Computed values

Calculations on CH₃NHC on Ni(111) with rev-vdW-DF2 yield a shortest C–Ni bond length between adsorbate and surface of 1.84 angstrom, a r_max(C–N), adsorbate-internal bonds of 1.46 angstrom, a N–H bond length in the adsorbate of 1.02 angstrom and a C–H bond length in the adsorbate of 1.10 angstrom.